Calculated properties

TiNb2WN4 in Pmm2
functional: PBEsol
Debye temperature derived from elastic moduli: 717.2 K